At the LAK on r2SCAN geometries level, a Zn atom (bonded to 4 O; 3.11 Å from the defect) at interstitial H (charge -1; as a hydroxyl; nearest metals Zn at 2.5 Å, In at 2.7 Å, In at 2.8 Å, In at 3.0 Å and Zn at 3.1 Å) in amorphous In-Ga-Zn-O (In:Ga:Zn = 2:1:2) (remark: such values missed their lab check; a learned potential made the glass; metals trap two of the electrons, and in HSE06 such forms are almost never as stable as charge +1; includes a lasting rearrangement of the glass) shows a QCC C_Q for Zn-67 of -26.1 MHz. At the PBEsol level, the band of the rock of CH3 bonded to C (mixed with the C-O stretch of O bonded to C and Hf; the 2nd highest in wavenumber of 5 such; 2 modes per cell) at the reacting site after the step O-H* + Hf(OiPr)4 → O-Hf(OiPr)3* + iPrOH on hydroxylated α-cristobalite SiO2(101) (single silanols, 4.9 OH/nm²) (1.6 nm² per periodic cell) (remark: not checked against measurements; another conformer than in r2SCAN+rVV10; the product may have lower forms) shows an IIR per cell (E ⊥ surface) of 9.8 km/mol. According to r²SCAN, an O atom (bonded to 3 In and 1 Zn; 3.19 Å from the defect) at interstitial H (charge -1; as a hydroxyl; nearest metals In at 2.5 Å, In at 2.6 Å, In at 2.8 Å, In at 2.9 Å and In at 3.3 Å) in amorphous In-Zn oxide (In:Zn = 1:2) (remark: such values missed their lab check; a learned potential made the glass; metals trap two of the electrons, and in HSE06 such forms are almost never as stable as charge +1; includes a lasting rearrangement of the glass) has a C_Q (e²qQ/h) of ¹⁷O of -2.80 MHz and an EFG asymmetry parameter η of 0.75. According to PBE0-D3(BJ) on r2SCAN+rVV10 geometries, the reaction Si-O + H2 → Si-H + H-O of one molecule with one Si-O bond in amorphous-phase Hf2Si2O5N2 (one Si–O site (1.61 Å) chosen for a low transition state, Si attacked and bonded to 3 O and 1 N, O leaving and bonded to 1 Si and 1 Hf at 97° to the bond) (remark: a learned potential made the glass) has a calculated Eg (Γ point, unreacted cell without the molecule) of 5.32 eV and a calculated zone-center band gap of the supercell with the intact molecule next to the reaction site of 5.24 eV. At the ωB97X-D3(BJ) level, the gas-phase abstraction MoHCp(CO)3 + O → MoCp(CO)3 + OH shows a Mo–H bond distance (reacting bond, first reactant) of 1.70 Å, a Mayer's bond order for the reacting molybdenum-hydrogen bond in the first-listed reactant of 0.72 and a Hirshfeld charge q_Mo in reactant 1 of 0.30 e. According to HSE06 ΔSCF on r2SCAN+rVV10 geometries, a surface Si atom (bonded to H and 2 Si, and to F of the adsorbate; 1.6 Å below the adsorbate-free surface's top heavy atom) beside reacted XeF2 (split into Xe (with no bond to the surface) and 2 × F (on Si)) on Si(100)-(2×1), with one NH2 and one H on each dimer, and every NH2 on the same side of the row (coverage 0.85 per nm²) (remark: its lab check passed, but had no case like this; other products may be lower) has an EB(Si 2p3/2) (adsorbate-free surface E_vac = 0, calibrated to one experimental line) of 104.79 eV and a Si 2p3/2 CLS relative to the substrate component of 1.43 eV. At the LAK on r2SCAN geometries level, an O atom (bonded to 1 In and 2 Ga at 1.89 to 2.11 Å) in a-InGaO (In:Ga = 1:1) (defect-free, melt-quenched sample 8) (remark: such values missed their lab check; a learned potential made the glass) shows a C_Q (e²qQ/h) of ¹⁷O of -2.63 MHz. According to ωB97M-V//ωB97X-D3(BJ), the reactant complex of the gas-phase oxidative addition Ru(Me-amd)2(CO) + SiH2Cl2 → RuH(Me-amd)2(SiHCl2)(CO) (singlet; Me-amd: N,N'-dimethylacetamidinate) (remark: not checked against measurements) has a ΔH_298 with respect to the isolated reactants of -89.1 kJ mol⁻¹. According to r2SCAN ΔSCF, a C_O-Sr_Hf pair in ZrHfO4 (Pc) (polar orthorhombic phase, Hf and Zr in alternate (001) planes, charge 0, on the O site with 2 Zr at 2.04 to 2.16 Å and 1 Hf at 2.13 Å, atom: Zr with 6 O at 2.03 to 2.29 Å and 1 C at 2.12 Å, 2.1 Å from the defect) (remark: such values missed their lab check, which had only other elements) has a change in zirconium 3d binding energy from its perfect-crystal value of -1.16 eV, an initial-state component of the zirconium 3d XPS chemical shift, referenced to the defect-free host of -0.95 eV and a final-state contribution to the Zr 3d core-level shift relative to the perfect crystal of -0.21 eV. According to RPBE, V_O near the a-SiO2/β-Ga2O3(-201) interface (5.1 Å into the amorphous SiO2 from interface 1, total charge 0, reaction: Si-Si + H2 → Si-H + H-Si) (remark: one path at one site in one model; not checked against measurements) has an apparent reaction barrier measured from the isolated neutral site and gaseous H2 of 2.52 eV and a final-state energy on the reaction path, measured from the unreacted neutral site and isolated H2 of 0.16 eV. At the PBEsol level, C diffusion along the coincidence interface of Cu(111) with β-Si3N4(0001) (matched at 9:1 surface cells, rotated by 0°, Si3N4 strained by -0.3% and -0.3%) (remark: the same calculation in r2SCAN missed its lab check; an idealized interface) shows an excess energy of C on a substitutional site over the most favorable C configuration there of 0.75 eV and a relative energy of interstitial C, referenced to the most stable C state there of 0.00 eV. According to PBEsol, Mn diffusion within the Σ5 symmetric tilt grain boundary with (310) boundary plane and [001] tilt axis in fcc Ir (remark: the same calculation in r2SCAN missed its lab check; may depend on the cell's width) has an activation energy for diffusion along [001] (including any defect formation energy) of 1.93 eV, an activation energy difference relative to bulk diffusion, along the easiest direction of -2.61 eV and a lowest grain-boundary diffusion activation energy relative to bulk, including the segregation energy of -2.53 eV.